formula, symmetry, case, theory, energy given off on taking up solid Zn [eV per Zn atom], first-step zinc uptake by weight of starting material [%]
Sr2PtGe, No. 38, species: Ag Cu Ir Ni Pd Rh Zn, r2SCAN+rVV10, 0.59, 3.7